First-principles data

polar orthorhombic (Pca21) Hf₀.₅Zr₀.₅O₂ with Sc on 9.38% of the cation sites and P on 9.38% of the cation sites, fully relaxed, one Hf₁₃Zr₁₃Sc₃P₃O₆₄ special quasirandom structure (SQS), single-domain, x_1 along the long axis and x_3 along P, with P referenced to fluorite | hybrid DFT (HSE06) (remark: not checked against measurements) | stress-form piezoelectric constant (e33): -0.15 C/m² | stress-form piezoelectric constant (e31): -1.23 C/m² | stress-form piezoelectric constant (e32): -1.02 C/m² | stress-form piezoelectric constant (e15): -0.07 C/m² | stress-form piezoelectric constant (e24): 0.72 C/m²